DFT results

With DD-PBE0 on HSE06 geometries, we obtain for Hf incorporated on the Zr sublattice complexed with N incorporated on the O sublattice in monoclinic zirconia (P2₁/c) (charge +2, spin 1/2, on the O site with 3 Zr at a mean 2.09 Å, about C1 symmetry, nucleus: O with 1 Hf at 2.13 Å and 3 Zr at 2.14 to 2.29 Å, 2.61 Å from the atom with the most spin) a ¹⁷O A_iso of -3.22 MHz, an anisotropic ¹⁷O hyperfine coupling constant b (A∥ = a + 2b) of -2.14 MHz, a CQ(¹⁷O) of -0.94 MHz and an atomic spin population (Voronoi partitioning) of 0.011 electrons. Calculations on F incorporated on the O sublattice complexed with Mg incorporated on the Al sublattice in θ-alumina (charge +1, spin 1/2, on the O site with 3 Al at a mean 1.83 Å and the Al site with 6 O at a mean 1.93 Å, about C1 symmetry, nucleus: O with 2 Al at 1.73 Å and 1 Mg at 1.93 Å, 2.82 Å from the atom with the most spin) with r²SCAN on HSE06 geometries (remark: HSE06, which gave the structure, may spread the hole too far; in a test radical the isotropic part was over 25% off the all-electron value) yield a ¹⁷O A_iso of -6.52 MHz and an anisotropic ¹⁷O hyperfine coupling constant b (A∥ = a + 2b) of -7.88 MHz. Calculations on Sc on Hf's site next to Sr on Hf's site in HfZrO4 (Pc) (polar orthorhombic phase, Hf and Zr in alternate (001) planes, charge 0, spin 1/2, about C1 symmetry, nucleus: O with 2 Hf at 2.04 to 2.13 Å and 1 Zr at 2.16 Å, 4.56 Å from the atom with the most spin) with PBEsol on HSE06 geometries (remark: a lower, rearranged state exists) yield a ¹⁷O A_iso of -2.17 MHz, an anisotropic ¹⁷O hyperfine coupling constant b (A∥ = a + 2b) of -5.35 MHz, a CQ(¹⁷O) of 1.05 MHz and an atomic spin population (Voronoi partitioning) of 0.034 electrons. Calculations on Si incorporated on the Hf sublattice complexed with Y incorporated on the Hf sublattice in ferroelectric orthorhombic hafnium oxide (charge 0, spin 1/2, about C1 symmetry, nucleus: O with 2 Hf at 1.99 to 2.05 Å and 1 O at 2.19 Å, with the most spin) with r²SCAN on HSE06 geometries (remark: a lower, rearranged state exists; the electron may be partly the host's own; in a test radical the isotropic part was over 25% off the all-electron value) yield a ¹⁷O A_iso of -76.5 MHz and an anisotropic ¹⁷O hyperfine coupling constant b (A∥ = a + 2b) of -90.9 MHz. Calculations on F incorporated on the O sublattice complexed with Sc incorporated on the Mg sublattice in rock-salt magnesium oxide (charge 0, spin 1, about Cs symmetry, nucleus: O with 5 Mg at 2.02 to 2.14 Å and 1 Sc at 2.19 Å, 2.19 Å from the atom with the most spin, mean of 2 alike) with hybrid DFT (HSE06) (remark: the ground state is unsure) yield a ¹⁷O A_iso of -24.0 MHz, an anisotropic ¹⁷O hyperfine coupling constant b (A∥ = a + 2b) of -3.08 MHz, a CQ(¹⁷O) of -0.89 MHz, a quadrupolar asymmetry parameter ηQ of 0.45, an atomic spin population (Voronoi partitioning) of 0.060 electrons and a s-orbital spin population in the atom's PAW sphere of 0.005 electrons. Calculations on Ir incorporated on the Ti sublattice in rutile titanium dioxide (P4₂/mnm) (charge +3, spin 1, about D2h symmetry, nucleus: O with 3 Ti at 1.93 to 2.01 Å, 3.5 Å from the atom with the most spin, mean of 4 alike) with r²SCAN on HSE06 geometries (remark: the ground state is unsure; in a test radical the isotropic part was over 25% off the all-electron value) yield a ¹⁷O A_iso of -0.95 MHz and an anisotropic ¹⁷O hyperfine coupling constant b (A∥ = a + 2b) of -1.16 MHz. Calculations on Mn on Ge's site in rutile GeO2 (P42/mnm) (charge 0, spin 3/2, about D2h symmetry, nucleus: O with 3 Ge at 1.88 to 1.92 Å, 4.32 Å from the atom with the most spin, mean of 2 alike) with r²SCAN on HSE06 geometries (remark: in a test radical the isotropic part was over 25% off the all-electron value) yield a ¹⁷O A_iso of 0.39 MHz and an anisotropic ¹⁷O hyperfine coupling constant b (A∥ = a + 2b) of 0.21 MHz. Calculations on Al incorporated on the In sublattice complexed with N incorporated on the O sublattice in bixbyite indium oxide (charge 0, spin 1/2, on the In site with 6 O at a mean 2.18 Å, about C1 symmetry, nucleus: O with 1 Al at 2.01 Å and 3 In at 2.21 to 2.26 Å, 2.68 Å from the atom with the most spin) with PBEsol on HSE06 geometries yield a ¹⁷O A_iso of -15.5 MHz, an anisotropic ¹⁷O hyperfine coupling constant b (A∥ = a + 2b) of -13.3 MHz, a CQ(¹⁷O) of 2.11 MHz and an atomic spin population (Voronoi partitioning) of 0.082 electrons. With r²SCAN on HSE06 geometries, we obtain for As incorporated on the Si sublattice complexed with Hf incorporated on the Si sublattice in α-quartz silica (P3₂21) (charge 0, spin 1/2, about C1 symmetry, nucleus: O with 2 Si at 1.62 to 1.63 Å, 4.23 Å from the atom with the most spin) (remark: this charge is never the stable one; in a test radical the isotropic part was over 25% off the all-electron value) a ¹⁷O A_iso of -4.74 MHz and an anisotropic ¹⁷O hyperfine coupling constant b (A∥ = a + 2b) of -3.08 MHz. Calculations on Si on Y's site next to interstitial H in cubic Y2O3 (Ia-3) (charge +1, spin 1/2, on the Y site with 6 O at a mean 2.28 Å, about C1 symmetry, nucleus: O with 3 Y at 2.20 Å, 2.9 Å from the atom with the most spin) with hybrid DFT (HSE06) (remark: this charge is never the stable one) yield a ¹⁷O A_iso of -19.9 MHz, an anisotropic ¹⁷O hyperfine coupling constant b (A∥ = a + 2b) of -4.75 MHz, a CQ(¹⁷O) of 0.62 MHz, a quadrupolar asymmetry parameter ηQ of 0.71, an atomic spin population (Voronoi partitioning) of 0.034 electrons and a s-orbital spin population in the atom's PAW sphere of 0.002 electrons. With r²SCAN on HSE06 geometries, we obtain for O incorporated on the P sublattice complexed with Si incorporated on the Ga sublattice in zinc-blende gallium phosphide (F-43m) (charge +1, spin 1/2, about Cs symmetry, nucleus: O with 1 Si at 1.64 Å and 1 Ga at 2.00 Å, part of the defect, 2.96 Å from the atom with the most spin) (remark: this charge is never the stable one; in a test radical the isotropic part was over 25% off the all-electron value) a ¹⁷O A_iso of -146 MHz and an anisotropic ¹⁷O hyperfine coupling constant b (A∥ = a + 2b) of -4.94 MHz. With r²SCAN on HSE06 geometries, we obtain for Li incorporated on the Zn sublattice complexed with Sn incorporated on the Ga sublattice in IGZO (P2/m) (Ga and Zn ordered in rows, charge +1, spin 1/2, about C1 symmetry, nucleus: O with 2 Ga at 1.91 to 2.12 Å and 2 Zn at 1.97 to 2.01 Å, 2.69 Å from the atom with the most spin) (remark: in a test radical the isotropic part was over 25% off the all-electron value) a ¹⁷O A_iso of -5.40 MHz and an anisotropic ¹⁷O hyperfine coupling constant b (A∥ = a + 2b) of -7.21 MHz. With hybrid DFT (HSE06), we obtain for Ge incorporated on the Ga sublattice complexed with Mg incorporated on the Ga sublattice in beta-gallium oxide (C2/m) (charge +1, spin 1/2, on the Ga site with 4 O at a mean 1.84 Å and the Ga site with 6 O at a mean 2.00 Å, about C1 symmetry, nucleus: O with 2 Ga at 1.90 Å and 1 Mg at 2.10 Å, with the most spin) a ¹⁷O A_iso of -75.2 MHz, an anisotropic ¹⁷O hyperfine coupling constant b (A∥ = a + 2b) of -91.9 MHz, a CQ(¹⁷O) of -7.13 MHz, a quadrupolar asymmetry parameter ηQ of 0.49, an atomic spin population (Voronoi partitioning) of 0.577 electrons and a s-orbital spin population in the atom's PAW sphere of 0.013 electrons. With PBEsol on HSE06 geometries, we obtain for vanadium incorporated on the Hf sublattice in hafnium silicate (I4₁/amd) (charge -1, spin 1, about Cs symmetry, nucleus: O with 1 Si at 1.62 Å, 1 Hf at 2.10 Å and 1 V at 2.28 Å, 2.28 Å from the atom with the most spin) a ¹⁷O A_iso of 0.56 MHz, an anisotropic ¹⁷O hyperfine coupling constant b (A∥ = a + 2b) of 0.85 MHz and an atomic spin population (Voronoi partitioning) of -0.007 electrons. Calculations on Sn incorporated on the La sublattice in hexagonal lanthanum oxide (charge 0, spin 1/2, about C3v symmetry, nucleus: O with 1 Sn at 2.09 Å and 3 La at 2.46 to 2.56 Å, 2.09 Å from the atom with the most spin, mean of 3 alike) with DD-PBE0 on HSE06 geometries (remark: this charge is never the stable one) yield a ¹⁷O A_iso of -66.8 MHz, an anisotropic ¹⁷O hyperfine coupling constant b (A∥ = a + 2b) of -18.5 MHz, a CQ(¹⁷O) of -4.01 MHz and an atomic spin population (Voronoi partitioning) of 0.121 electrons. Calculations on Tc incorporated on the Zn sublattice in wurtzite zinc oxide (P6₃mc) (charge +3, spin 1, about C3v symmetry, nucleus: O with 1 Tc at 1.98 Å and 3 Zn at 2.09 Å, 1.98 Å from the atom with the most spin) with DD-PBE0 on HSE06 geometries yield a ¹⁷O A_iso of -3.19 MHz, an anisotropic ¹⁷O hyperfine coupling constant b (A∥ = a + 2b) of 4.95 MHz, a CQ(¹⁷O) of -2.62 MHz and an atomic spin population (Voronoi partitioning) of 0.110 electrons.